{"compound": "MgCu6Zn", "space_group": "P4/mmm", "system": "+1.6% biaxial strain in the (110) plane", "method": "DFT (r2SCAN)", "cell volume per atom [A^3/atom]": 13}
{"compound": "ZrBr2", "space_group": "Fm-3m", "method": "DFT-PBE", "cell volume per atom [A^3/atom]": 25}
{"compound": "RhNiAl2", "space_group": "P4/mmm", "system": "at a pressure of 1.5 GPa", "method": "MACE-MPA-0 (machine-learned potential)", "cell volume per atom [A^3/atom]": 13}
{"compound": "Hf3Co4Ni2Si6", "space_group": "F222", "system": "under biaxial strain of -0.5% in the (001) plane", "method": "DFT-PBEsol", "cell volume per atom [A^3/atom]": 13}